Q: What does DD-r²SCANH with spin-orbit coupling give for GaPO4 (space group No. 82)?
A: The excess of the least direct gap over the band gap by DD-r2SCANH is 0.29 eV.

Task: estimate the r2SCAN meta-GGA result for Cu2ZnSiS4 (space group Pmn21).
Answer: shear modulus 38 GPa and Young's modulus 101 GPa

Q: What does r2SCAN meta-GGA give for YMg2Ni9 (space group No. 166)?
A: The density is 7.08 g/cm³, the energy above competing phases is -5 meV/atom, the cohesive energy is 4.35 eV/atom and the states at Fermi level is 0.66 per eV per atom.

Task: estimate the r2SCAN meta-GGA result for K2LiBN2 (space group No. 139).
Answer: net magnetic moment 0.0 μB per atom

Task: estimate the r2SCAN meta-GGA result for LiOsO3 (space group No. 173).
Answer: volume 10 Å³ per atom

Q: What does HSE06 hybrid DFT give for ordered Cs0.5Rb0.5Te (space group No. 187)?
A: The calculated band gap is 1.1 eV.

Task: estimate the DFT (PBE) result for Cs3TeI (space group No. 148).
Answer: formation energy -1.2 eV per atom

Q: What does r²SCAN+U give for KMoN2F4 (space group No. 8)?
A: The net magnetic moment is 0.0 μB per atom.

Task: estimate the r²SCAN+rVV10, Reuss's bound at 300 K result for KOH·2H2O (space group No. 99).
Answer: Reuss bulk modulus at 300 K by r2SCAN 18 GPa

Q: What does r2SCAN meta-GGA give for Hf3Ta2Ir3 (space group Cmcm)?
A: The formation energy is -0.7 eV per atom.

Task: estimate the PBE0 result for BaZnF4 (space group No. 36).
Answer: calculated band gap 7.8 eV

Q: What does HSE06+D3 give for Li2NbSe2Br (space group No. 194)?
A: The formation energy is -1.4 eV per atom.

Task: estimate the G0W0 with spin-orbit coupling result for rhombohedral double perovskite Ba2BiSbO6.
Answer: calculated band gap 3.0 eV

Q: What does HSE06 hybrid DFT give for KCrO2 (space group R-3m)?
A: The calculated band gap is 4.8 eV.

Task: estimate the r2SCAN meta-GGA result for Y2ZrO5 (space group No. 15).
Answer: density 5.08 g/cm³ and cohesive energy 7.29 eV/atom

Q: What does DFT (PBE) give for RbLiBeCl4 (space group No. 23)?
A: The volume is 28 Å³ per atom.